Computed values

crystal; symmetry; system; method; result
hexagonal Ti3Sn; -; -; DFT-PBEsol; density of electronic states g(E) within roughly 0.2 eV on either side of the Fermi level 1.077 states/eV per atom
rhombohedral Fe3AlGe(10-11); #166; 4.2 Å slab; DFT-r2SCAN; "density of electronic states g(E) within roughly 0.2 eV on either side of the Fermi level 0.613 states/eV per atom; spin polarisation in the vicinity of the Fermi level -18.88 %; largest local spin magnetic moment μ_spin 2.738 Bohr magnetons"